r2SCAN with HSE06 band edges + a polaron self-interaction correction predicts that interstitial K (K_i) in rutile titanium dioxide in #136 (remark: a lower state may be missing; the host's gap is unsure) has a transition level above valence band (+1/0) of 3.18 eV and a transition level below conduction band (+1/0) of 0.20 eV. rev-vdW-DF2 predicts that a vacancy of Pd in free-standing monolayer PdSe2 (pentagonal) (remark: such values missed their lab check) has a transition level above valence band (-1/-2) of 2.05 eV, a transition level below conduction band (-1/-2) of -0.65 eV and a transition level relative to the vacuum level (-1/-2) of -3.55 eV. r2SCAN with HSE06 band edges gives Ru on the Y site (Ru_Y) in YAG (YAG) (remark: less sure for a partly filled d or f shell; the host's gap may be too narrow) a transition level above valence band (+2/+1) of 1.35 eV, a transition level below conduction band (+2/+1) of 4.90 eV, a transition level above valence band (+1/0) of 2.53 eV, a transition level below conduction band (+1/0) of 3.72 eV, a transition level above valence band (0/-1) of 3.72 eV and a transition level below conduction band (0/-1) of 2.53 eV. r2SCAN with HSE06 band edges gives Er on the Si site (Er_Si) in alpha-silicon nitride in #159 (Wyckoff position 6c, coordinated by 4 N at an average distance of 1.74 Å) (remark: a charge may not be stable; the host's gap may be too narrow; this method missed its lab check; 4f levels left out) a transition level above valence band (+1/0) of 1.47 eV, a transition level below conduction band (+1/0) of 4.66 eV, a transition level above valence band (0/-1) of 1.51 eV and a transition level below conduction band (0/-1) of 4.62 eV. r2SCAN meta-GGA gives In on the Si site (In_Si) in 4H-silicon carbide (ground-state structure at each charge state q) (remark: not checked against measurements) a transition level above valence band (0/-1) of 0.30 eV, a pressure coefficient of the transition level's height above the valence band (0/-1) of 2 meV/GPa and a pressure coefficient of the transition level's depth below the conduction band (0/-1) of 0 meV/GPa. HSE06 hybrid DFT gives the Cu-N pair (Cu_i–N_O) in α-alumina in #167 (ground-state structure at each charge state q) (remark: not checked against measurements) a transition level above valence band (+1/0) of 3.85 eV, a pressure coefficient of the transition level's height above the valence band (+1/0) of 3 meV/GPa and a pressure coefficient of the transition level's depth below the conduction band (+1/0) of 48 meV/GPa. HSE06 + a hydrogenic model with r2SCAN's band mass predicts that interstitial K (K_i) in zinc-blende indium phosphide in #216 (remark: a lower state may be missing; this method missed its lab check) has a transition level above valence band (+1/0) of 1.42 eV and a transition level below conduction band (+1/0) of 0.00 eV. r2SCAN+rVV10 with HSE06 band edges gives Si on As's site in monoclinic As2Se3 in P21/c (on the 4e site with 3 Se neighbours at a mean 2.42 Å) (remark: a charge may not be stable; this method missed its lab check) a transition level above valence band (+1/0) of 1.14 eV, a transition level below conduction band (+1/0) of 0.86 eV, a transition level above valence band (0/-1) of 1.20 eV and a transition level below conduction band (0/-1) of 0.80 eV. HSE06 hybrid DFT gives As on F's site in CaF2 in Fm-3m (remark: a lower state may be missing; a charge may not be stable; an unsure finite-size correction; the carriers may be the host's own; the host's gap may be too narrow) a transition level above valence band (+6/+4) of 0.19 eV and a transition level below conduction band (+6/+4) of 9.25 eV. r2SCAN with HSE06 band edges predicts that interstitial As (As_i) in zinc-blende cadmium sulfide in #216 (remark: a lower state may be missing; a charge may not be stable) has a transition level above valence band (+2/+1) of 0.77 eV and a transition level below conduction band (+2/+1) of 1.34 eV. r2SCAN meta-GGA gives one N atom replacing one O atom in amorphous In-Ga-Zn oxide (In:Ga:Zn atomic ratio 2:2:1) (O site with Ga–O = 1.89 Å and In–O = 2.08, 2.09 Å before defect formation) (remark: a learned potential made the glass; not checked against measurements, and a related check on crystals missed; one site in one model) a transition level above valence band (+1/-1) of 1.09 eV. HSE06 on r2SCAN geometries gives an additional copper atom in the amorphous Sc2O3 matrix (averaged over the lowest-energy site in each cell) (remark: not checked against measurements; a learned potential made the glass) a transition level above valence band (+2/+1) of 2.37 eV and a transition level above valence band (+1/-1) of 4.27 eV. DD-r2SCAN predicts that C on O's site next to interstitial H in monoclinic ZrO2 in P21/c (in its lowest form at each charge) (remark: not checked against measurements) has a transition level above valence band (+3/+1) of 3.00 eV, a pressure coefficient of the transition level's height above the valence band (+3/+1) of -31 meV/GPa and a pressure coefficient of the transition level's depth below the conduction band (+3/+1) of 33 meV/GPa. DD-RSH-CAM gives Ta on the W site (Ta_W) in 2H-tungsten diselenide (remark: spin-orbit coupling matters here, and is left out; may be too deep; less sure for a partly filled d or f shell; this method missed its lab check) a transition level above valence band (0/-1) of 0.20 eV and a transition level below conduction band (0/-1) of 1.31 eV. HSE06 hybrid DFT predicts that an oxygen–gallium divacancy (V_O–V_Ga) in IGZO in #10 (cation-ordered structure, O site coordinated by 2 Ga + 2 Zn (mean distance 1.99 Å), total magnetic moment 2 μB for q = +1 and 1 μB for q = 0) (remark: one charge is never the lowest (negative U)) has a transition level above valence band (+1/0) of 0.88 eV and a transition level below conduction band (+1/0) of 2.14 eV. r2SCAN meta-GGA predicts that interstitial Mo (Mo_i) in wurtzite gallium nitride in #186 (ground-state structure at each charge state q) (remark: not checked against measurements) has a transition level above valence band (+2/+1) of 1.89 eV, a pressure coefficient of the transition level's height above the valence band (+2/+1) of -1 meV/GPa and a pressure coefficient of the transition level's depth below the conduction band (+2/+1) of 37 meV/GPa. HSE06 + a hydrogenic model with r2SCAN's band mass predicts that B on O's site in cubic SrTiO3 in Pm-3m (remark: the host's gap is unsure) has a transition level above valence band (+4/+3) of 3.31 eV, a transition level below conduction band (+4/+3) of 0.02 eV, a transition level above valence band (+3/+2) of 3.33 eV, a transition level below conduction band (+3/+2) of 0.00 eV, a transition level above valence band (+2/+1) of 3.33 eV and a transition level below conduction band (+2/+1) of 0.00 eV. r2SCAN meta-GGA gives interstitial C (C_i) in monoclinic hafnium oxide (N↑ − N↓ equivalent to 1 μB at q = -3 and 0 μB at q = -4, higher-lying local minimum at q = -3) (remark: one charge is never the lowest (negative U); the same atoms are lower as another defect; this method missed its lab check) a transition level above valence band (-3/-4) of 3.15 eV and a transition level below conduction band (-3/-4) of 1.43 eV. rev-vdW-DF2 gives Fe_Mo with an adjacent S vacancy in freestanding single-layer 2H-MoS2 (remark: such values missed their lab check) a transition level above valence band (0/-1) of 1.42 eV, a transition level below conduction band (0/-1) of 0.31 eV, a transition level relative to the vacuum level (0/-1) of -4.74 eV, a transition level above valence band (-1/-2) of 2.92 eV, a transition level below conduction band (-1/-2) of -1.19 eV and a transition level relative to the vacuum level (-1/-2) of -3.24 eV. PBEsol on r2SCAN geometries predicts that an extra Co atom in amorphous HfO2 (mean over cells' lowest sites) (remark: not checked against measurements; a learned potential made the glass; an electronic state is unsure) has a transition level above valence band (+1/0) of 2.44 eV and a transition level above valence band (0/-1) of 2.58 eV. rev-vdW-DF2 predicts that a freestanding hexagonal BN monolayer with one B atom replaced by Ge and one H atom adsorbed next to it (remark: such values missed their lab check) has a transition level above valence band (+1/0) of -0.83 eV, a transition level relative to the vacuum level (+1/0) of -6.80 eV, a transition level above valence band (0/-1) of 4.59 eV and a transition level relative to the vacuum level (0/-1) of -1.39 eV. r2SCAN with HSE06 band edges predicts that Sn on As's site in zinc-blende AlAs in F-43m (remark: a charge may not be stable; this method missed its lab check) has a transition level above valence band (+2/+1) of 0.03 eV and a transition level below conduction band (+2/+1) of 2.06 eV. r2SCAN with HSE06 band edges gives interstitial Co (Co_i) in cubic diamond (carbon) (remark: a lower state may be missing; less sure for a partly filled d or f shell; the host's gap may be too narrow) a transition level above valence band (+1/0) of 1.71 eV, a transition level below conduction band (+1/0) of 3.59 eV, a transition level above valence band (0/-1) of 3.06 eV and a transition level below conduction band (0/-1) of 2.24 eV. DD-r2SCAN gives Ir on the Si site (Ir_Si) in α-quartz silica in #154 (ground-state structure at each charge state q) (remark: not checked against measurements) a transition level above valence band (+1/0) of 3.43 eV, a pressure coefficient of the transition level's height above the valence band (+1/0) of 234 meV/GPa and a pressure coefficient of the transition level's depth below the conduction band (+1/0) of -105 meV/GPa. HSE06 hybrid DFT gives the vacancy-C pair (V_As–C_As) in ZB gallium arsenide (ground-state structure at each charge state q) a transition level above valence band (+2/0) of 0.32 eV, a pressure coefficient of the transition level's height above the valence band (+2/0) of -94 meV/GPa and a pressure coefficient of the transition level's depth below the conduction band (+2/0) of 211 meV/GPa. r2SCAN+rVV10 + SOC predicts that Pd_Pt in free-standing monolayer 1T-PtS2 (remark: such values missed their lab check) has a transition level above valence band (0/-1) of 2.05 eV, a transition level below conduction band (0/-1) of -0.04 eV and a transition level relative to the vacuum level (0/-1) of -4.54 eV. HSE06 hybrid DFT predicts that Ni on the Al site (Ni_Al) in α-aluminum fluoride in #167 (remark: less sure for a partly filled d or f shell; the host's gap may be too narrow; this method missed its lab check) has a transition level above valence band (+1/0) of 1.23 eV, a transition level below conduction band (+1/0) of 9.31 eV, a transition level above valence band (0/-1) of 3.61 eV and a transition level below conduction band (0/-1) of 6.93 eV. rev-vdW-DF2 predicts that Fe on W's site in free-standing monolayer 2H-WS2 (remark: its spin or shape changed in this method; such values missed their lab check) has a transition level above valence band (+1/0) of 0.51 eV, a transition level below conduction band (+1/0) of 1.36 eV, a transition level relative to the vacuum level (+1/0) of -5.42 eV, a transition level above valence band (0/-1) of 1.58 eV, a transition level below conduction band (0/-1) of 0.29 eV and a transition level relative to the vacuum level (0/-1) of -4.35 eV. dielectric-dependent range-separated hybrid r2SCAN gives C_Cl in free-standing monolayer BiOCl (remark: the same atoms are lower as another defect; one charge is never the lowest in HSE06 (negative U); such values missed their lab check) a transition level above valence band (+2/+1) of 3.61 eV, a transition level below conduction band (+2/+1) of 1.32 eV, a transition level relative to the vacuum level (+2/+1) of -5.20 eV, a transition level above valence band (+1/0) of 3.98 eV, a transition level below conduction band (+1/0) of 0.95 eV and a transition level relative to the vacuum level (+1/0) of -4.83 eV. r2SCAN meta-GGA predicts that a Mn atom occupying an Y lattice site in cubic yttrium oxide (ground-state configuration in each charge state) (remark: not checked against measurements) has a transition level above valence band (+1/0) of 1.80 eV, a pressure coefficient of the transition level's height above the valence band (+1/0) of 43 meV/GPa and a pressure coefficient of the transition level's depth below the conduction band (+1/0) of -16 meV/GPa. HSE06 hybrid DFT predicts that interstitial W in diamond cubic Si in Fd-3m (net spin 1 μB at charge +1 and 0 μB at charge 0) has a transition level above valence band (+1/0) of 0.36 eV and a transition level below conduction band (+1/0) of 0.78 eV. Experimentally, Si (Fd-3m) has a defect level above the valence band of 0.4 eV (for W, donor, probably interstitial). HISS predicts that interstitial B (B_i) in zinc-blende Si0.5Ge0.5 (ordered-alloy cell, spin magnetization 1 μB with defect charge 0 and 0 μB with defect charge -1, defect charge 0 taken in a metastable atomic arrangement) (remark: one charge is never the lowest (negative U); this method missed its lab check) has a transition level above valence band (0/-1) of 0.72 eV and a transition level below conduction band (0/-1) of 0.63 eV.